Within DFT-PBEsol, the neutral point defect V_W in ZnWNb6 (I4/mmm, no. 139) (32-atom cell, chemical potentials of the pure elements) is found to have a defect formation enthalpy ΔH_f of 2.18 eV.
Within hybrid DFT (HSE06), the point defect Cd_Ta in L12 Ir3Ta (1-in-8 replacement) (remark: doubtful) is found to have a substitutional energy of 3.95 eV.
Within AM05, the point defect Be_Ni (14-fold site) in Ni4Ti3 (R-3, no. 148) (1-in-16 replacement) is found to have a mean density of states in a window of roughly ±0.4 eV centred on E_F of 0.919 states/eV per atom.
Within DFT-PBEsol, the neutral point defect V_Mo (site 3 of 4) in Mo4Zr4CN7 (Pm, no. 6) (32-atom supercell) is found to have a mean density of states in a window of roughly ±0.4 eV centred on E_F of 0.399 states/eV per atom.
an ordered Si0.5Sn0.5(100) slab (Pnnm, no. 58) (hydrogen-terminated film, 12.0 Å thick) was studied in DFT-PBEsol, where its surface formation energy with respect to the bulk and H2 molecules equals 0.496 J m⁻².
Within DFT-PBEsol, GaAl3InBP6 (Cm, no. 8) is found to have an electron effective mass m* of 0.31 m0.
a Mo2Nb(001) slab (I4/mmm, no. 139) (thickness t = 4.8 Å) was studied in optPBE-vdW, where its surface energy σ equals 3.57 J m⁻².
Within WC, an ordered Sr0.5Ca1.5Ge(110) slab (Pmc21, no. 26) (thickness t = 12.8 Å) (remark: doubtful: it includes the strain energy of another functional's geometry) is found to have a surface energy σ of 0.86 J m⁻².
Within MACE-MPA-0 (machine-learned potential), the neutral point defect V_In in SnInAg5 (C2/c, no. 15) (28-atom cell, chemical potentials of the pure elements) is found to have a defect formation enthalpy ΔH_f of 0.85 eV.
The (10-11) surface of MnFe6Ge6 (P6/mmm) (7.5 Å film) was studied in DFT (r2SCAN) (remark: doubtful), where its surface energy σ equals 1.29 J m⁻².
Within DFT (r2SCAN), Ga2IrV5 (I4/mmm, no. 139) is found to have a mass per unit volume of 8.966 g/cm^3, a mean NN distance of 2.608 angstrom, a unit-cell parameter a of 4.446 angstrom, a unit-cell parameter c of 10.99 angstrom and a mean bond length at the V site for 14-fold coordination of 2.783 angstrom.
Within DFT-PBEsol, an IrTaSi(110) slab (Pnma, no. 62) (thickness t = 4.9 Å) is found to have a mean density of states in a window of roughly ±0.2 eV centred on E_F of 0.587 states/eV per atom.
The point defect Pb_In in InAu2Ni2 (C2/c, no. 15) (1-in-6 replacement) was studied in DFT-PBEsol, where its mean density of states in a window of roughly ±0.4 eV centred on E_F equals 0.680 states/eV per atom.
Within DFT (r2SCAN), MoAg2Br6 (R-3, no. 148) is found to have a magnetic moment of 0.22 Bohr magnetons per atom.
Within DFT (r2SCAN), the neutral point defect V_As in CsH6AsC2Se2 (C2/c, no. 15) (48-atom supercell) is found to have an average outward displacement of the defect's nearest neighbors of -0.265 angstrom and a largest atomic shift in the host crystal of 1.544 angstrom.
The neutral point defect Ag_Ga in SnGaAg2Sr (Imm2, no. 44) (25-atom supercell) was studied in DFT-PBEsol, where its mean density of states in a window of roughly ±0.4 eV centred on E_F equals 0.431 states/eV per atom.
A sheet of MgTeMoO6 (P21212) (1 layer) was studied in HISS+SOC, where its electron effective mass m* equals 0.98 m0.
BaSiF6 (barium fluosilicate) (Fm-3m, no. 225) was studied in HSE12+SOC, where its theoretical min. direct gap equals 9.664 eV.
a ScY2Mg(110) slab (P4mm, no. 99) (thickness t = 12.4 Å) was studied in HISS, where its mean density of states in a window of roughly ±0.2 eV centred on E_F equals 1.034 states/eV per atom.
Within DFT-PBEsol, chalcopyrite BeGeN2 is found to have a Debye temperature from elastic wave velocities of 850.9 K.
Within hybrid DFT (HSE06), the (010) surface of BaCaZnAs2 (Cmc21) (8.5 Å film) is found to have a mean NN distance of 2.767 angstrom, a slab thickness between the outermost nuclei of 6.590 angstrom and a minimum nearest-neighbour distance of 2.500 angstrom.
The point defect Mn_Li in layered lithium niobite (25% Mn doping) was studied in DFT (r2SCAN), where its total spin moment per cell equals 4 μ_B and its largest local magnetic moment (spin contribution) equals 3.571 μ_B.
Within DFT (r2SCAN), Mg2SbPO6 (Cmcm, no. 63) is found to have an electron effective mass m* of 0.88 m0.
Within SevenNet-0 (machine-learned potential), the point defect O_N (site 3 of 5) in Nb4Hf3C2N5 (P1, no. 1) (1-in-10 replacement) is found to have a substitutional energy of -1.42 eV.
Within hybrid DFT (HSE06), a neutral Te interstitial in Ni6AlTe2 (Cm) (36-atom cell) is found to have a mean density of states in a window of roughly ±0.4 eV centred on E_F of 0.381 states/eV per atom.
The point defect Ag_Ru (site 2 of 2) in 9R-barium ruthenium trioxide (R-3m, no. 166) (1-in-6 replacement) was studied in hybrid DFT (HSE06), where its mean density of states in a window of roughly ±0.4 eV centred on E_F equals 0.394 states/eV per atom.
The point defect Zn_Al (3-fold site) in SnAl5Sr3Ba2 (P-6m2, no. 187) (1-in-20 replacement) was studied in DFT-PBEsol (remark: doubtful), where its mean density of states in a window of roughly ±0.4 eV centred on E_F equals 0.432 states/eV per atom.
Within mBEEF, a neutral Mg vacancy in MgPtAs (F-43m) (48-atom cell) is found to have a mean density of states in a window of roughly ±0.4 eV centred on E_F of 0.396 states/eV per atom.
a Sn2Si5C(010) slab (Cm, no. 8) (thickness t = 7.7 Å) was studied in DFT (r2SCAN), where its E_vac − E_F equals 4.84 eV.
Within rVV10, a two-dimensional structure of PdMnO4 (C2/m, no. 12) (1-layer slab) (remark: not the ground state) is found to have an electron effective mass m* of 1.37 m0.
a Ca2SrN2(11-20) slab (P-3m1, no. 164) (thickness t = 11.8 Å) was studied in mBEEF, where its electron affinity χ equals 2.06 eV.
Within HISS, an Al4CuAg(11-20) slab (P3m1, no. 156) (thickness t = 7.1 Å) is found to have a theoretical E_gap of 0.00 eV.